{"formula": "GaAlSb2", "sg": "P-4m2", "case": "Ba on Al's site, an ordered alloy", "xc": "r2SCAN+rVV10", "Bader charge of the Ba atom (defect charge 0) [e]": 1.27, "Bader charge of the Ba atom (defect charge -1) [e]": 1.25}